Simulation summary

rock-salt SnAs (Fm-3m) (at 1 GPa) was studied in r2SCAN, where its calculated electronic band gap equals 0.00 eV. LiCu$_3$Sn$_2$ (P$\bar{3}$m1, trigonal) was studied in PBE, where its calculated electronic band gap equals 0.00 eV. Within PBEsol, WSi$_3$O$_8$ (C2, monoclinic) (remark: doubtful: a missing or small moment may come from starting with too little spin, or none) is found to have a calculated electronic band gap of 1.21 eV. Within PBEsol, LiScVS$_4$ (P2/m, monoclinic) is found to have a calculated electronic band gap of 0.00 eV. InGaAsSb (R3m, rhombohedral) was studied in TPSS, where its calculated electronic band gap equals 0.00 eV. A sheet of MoS$_2$ was studied in WC, where its calculated electronic band gap equals 1.77 eV. MgCdZn$_2$O$_4$ (Pm, monoclinic) was studied in HSE06@PBE, where its calculated electronic band gap equals 2.19 eV. Within HSE06@PBE, InB$_7$N$_8$ (Cmm2, orthorhombic) (at 2 GPa) is found to have a calculated electronic band gap of 3.84 eV.